Calculated properties

a-InGaZnO (In:Ga:Zn = 2:1:1) with one O atom replaced by Cl, at an O site originally bonded to Ga at 1.84 Å, Zn at 1.86 Å, In at 2.14 Å, Fermi level at the conduction band minimum, against ½Cl2 and ½O2 | HSE06 hybrid DFT (remark: a learned potential made the glass; not checked against measurements; one site in one model) | defect formation energy, q = -1 2.63 eV
CH₃C(CH₂)C(CH₃)CH₃ on Ru(0001) | optB88-vdW//rev-vdW-DF2 (remark: the same calculation in rev-vdW-DF2 missed its lab check) | formation energy referenced to gas-phase CH₄ and H₂ 3.34 eV
atomic H adsorbed on Si-terminated C54-TiSi2(111) precovered with 17.6 Ti per nm², 1.36 nm² cell | optB88-vdW//rev-vdW-DF2 (remark: the same calculation in rev-vdW-DF2 missed its lab check on clean surfaces; the program warned about an electronic state) | ΔE_form, H₂(g) reference -0.91 eV | change in adsorption energy relative to the clean surface (positive = weaker binding) -0.66 eV
CH₃O(ads) on CoSi₂(110) with Co/Si termination | rev-vdW-DF2 (remark: this method missed its lab check) | reaction energy to form it from the gases CH₄, H₂O and H₂ -0.17 eV
N on O's site in amorphous InGaZnO4, at an O site originally bonded to Zn at 1.96 Å, In at 2.03 Å, In at 2.08 Å, Fermi level at the conduction band minimum, against ½N2 and ½O2 | HISS (remark: a learned potential made the glass; not checked against measurements, and a related check on crystals missed; a single hole may be bound too weakly; one site in one model) | defect formation energy, q = 0 4.44 eV
BF adsorbed on Mo(110) precovered with 23.2 B per nm², 1.12 nm² cell | rev-vdW-DF2 (remark: this method missed its lab check on clean surfaces) | reaction energy to form it from the gases BH₃, HF and H₂ -2.97 eV | change in adsorption energy relative to the clean surface (positive = weaker binding) -0.34 eV
nitrogen vacancy near the Al₂O₃/GaN(0001) interface, 6.1 Å into the GaN from interface 2, the N face, (000-1), of GaN against Al2O3, at a site bonded to 4 Ga, Fermi level at the VBM of GaN, against N2 molecules | HISS (remark: one site in one model; not converged with the cell's size; not checked against measurements) | formation energy (q = +3) -1.23 eV
CHC(O)O on Rh(211) | r2SCAN+rVV10//rev-vdW-DF2 (remark: the same calculation in rev-vdW-DF2 missed its lab check; the slab's lower magnetic state isn't used) | reaction energy to form it from the gases CH₄, H₂O and H₂ 2.59 eV
IrO(Me-amd)/Ir(111), Me-amd: N,N'-dimethylacetamidinate | optB88-vdW//rev-vdW-DF2 (remark: the same calculation in rev-vdW-DF2 missed its lab check) | E_form (ref. Ir(s), CH₄(g), NH₃(g), H₂O(g), H₂(g)) 4.18 eV
cyclic CH(SiH)CHCHCHCH adsorbed on the Si-terminated TiSi(210) surface (lattice parameters b < c < a) | RPBE//rev-vdW-DF2 (remark: the same calculation in rev-vdW-DF2 missed its lab check) | reaction energy to form it from the gases SiH₄, CH₄ and H₂ 6.62 eV
O_i in a-Ga₂O₃, at a site where it rests at charge 0 as a peroxide ion, with O bonded to Ga at 1.88 Å, Ga at 2.08 Å, and O bonded to Ga at 1.88 Å, Ga at 2.01 Å, Fermi level at the conduction band minimum, against ½O2 | DD-PBE0 (remark: a learned potential made the glass; not checked against measurements, and a related check on crystals missed; a single hole may be bound too weakly; one site in one model; a lower form of another sort isn't counted) | defect formation energy, q = -1 -0.90 eV
AlH₂(N(CH₃)₃) adsorbate on Pt(111) | optB88-vdW//rev-vdW-DF2 (remark: the same calculation in rev-vdW-DF2 missed its lab check; a pose with a barely broken bond is lower; some starts fell apart, so it may be short-lived) | E_f (vs. Al(s), CH₄(g), NH₃(g), H₂(g)) 2.00 eV
Ta(HN(CH3)2)(N(CH3)2)(NH) adsorbed on N-terminated ε-TaN(10-11) | r2SCAN+rVV10//rev-vdW-DF2 (remark: the same calculation in rev-vdW-DF2 missed its lab check) | E_f (vs. Ta(s), CH₄(g), NH₃(g), H₂(g)) -0.31 eV
adsorbed CHOH on Al-terminated Al₃Ti(110) | RPBE//rev-vdW-DF2 (remark: the same calculation in rev-vdW-DF2 missed its lab check) | reaction energy to form it from the gases CH₄, H₂O and H₂ 2.55 eV
CH₃C(O)N on Ni(111) | RPBE//rev-vdW-DF2 (remark: the same calculation in rev-vdW-DF2 missed its lab check) | formation energy w.r.t. CH₄(g) + NH₃(g) + H₂O(g) + H₂(g) 3.20 eV
F on O's site in amorphous In-Ga oxide (In:Ga = 2:1), at an O site originally bonded to Ga at 1.87 Å, Ga at 1.92 Å, In at 2.24 Å, Fermi level at the conduction band minimum, against ½F2 and ½O2 | r2SCAN meta-GGA (remark: a learned potential made the glass; not checked against measurements; one site in one model; may include the glass's own relaxation; in a larger cell the conduction band may take its electrons; includes a lasting rearrangement of the glass) | defect formation energy, q = -1 0.22 eV